At the PBEsol on HSE06 geometries level, Co_Si in zinc-blende SiGe (an ordered alloy, charge 0, spin 1/2, about C3v symmetry, nucleus: Ge with 3 Si at 2.39 to 2.41 Å and 1 Co at 2.40 Å, 2.4 Å from the atom with the most spin, mean of 3 alike) (remark: another electronic state than HSE06's; may be spin-contaminated; the isotropic part lacks core polarization) shows an isotropic ⁷³Ge hyperfine coupling a of 3.81 MHz and an axial ⁷³Ge hyperfine coupling b (A∥ = a + 2b) of 1.08 MHz. At the PBEsol on HSE06 geometries level, the C_Ge-V_Ge associate in germanium (Ge) (at the measured lattice, charge -1, spin 1/2, about Cs symmetry, nucleus: Ge with 4 Ge at 2.45 Å, 6.42 Å from the atom with the most spin, mean of 2 alike) (remark: sensitive to the k-mesh; the isotropic part lacks core polarization) shows an isotropic ⁷³Ge hyperfine coupling a of -1.15 MHz and an axial ⁷³Ge hyperfine coupling b (A∥ = a + 2b) of -0.71 MHz.